- clean monoclinic HfO2(-111) slab, O atom (bonded to C; 5.3 Å above the adsorbate-free surface's top heavy atom) of intact adsorbed Mo(CO)6, coverage 0.76 per nm²: PBEsol ΔSCF on r²SCAN+rVV10 geometries (remark: not checked against measurements) core-level O 1s binding-energy shift (relative to O bonded to C in gaseous hexacarbonylmolybdenum) -1.92 eV
- am-InGaZnO4, O atom (of a hydroxyl; neighbours Ga at 1.95 Å (which has 4 O), In at 2.24 Å (6 O), In at 2.57 Å (5 O); H at 0.969 Å; 0.97 Å from the defect) at interstitial H (charge +1; as a hydroxyl; nearest metals Ga at 2.5 Å, In at 2.6 Å, In at 2.8 Å, Zn at 2.8 Å and Ga at 2.8 Å): LAK ΔSCF on r²SCAN geometries (remark: a learned potential made the glass; without the cell's charged background, about 0.2 eV higher per unit of positive charge) core-level O 1s binding-energy shift (relative to its element's mean in the defect-free film) 2.02 eV
- α-cristobalite SiO2(101) with 4.9 single silanols per nm², O atom (in C3H9O3Si; bonded to O and Si; accepting an H bond from O) of the adsorbed product of the step O-SiMe3* + O3 → O-SiMe2(OOOMe)* (earlier: SiMe3(NMe2) binds at O-H and loses NMe2 as HNMe2), coverage 0.61 per nm²: r²SCAN ΔSCF on r²SCAN+rVV10 geometries (remark: not checked against measurements; the product may have lower forms; less sure, as electrons probably drifted into a level that the hole pulls down) core-level O 1s binding-energy shift (relative to O bonded to O in gaseous O3) -2.76 eV, final-state (screening) part of the O 1s shift (relative to O bonded to O in gaseous O3) -1.79 eV
- Mo(110) with one threefold-site O atom per two top-layer Mo atoms (2×1 periodicity), O atom (in OH; bonded to H, and to 3 Mo of the surface; one of 2 alike) of reacted H2O2 (split into 2 × OH (on Mo)), coverage 0.89 per nm²: RPBE ΔSCF on r²SCAN+rVV10 geometries (remark: not checked against measurements; other products may be lower) core-level O 1s binding-energy shift (relative to O bonded to H and O in gaseous H2O2, after adding the adsorbate-free surface's work function) -3.86 eV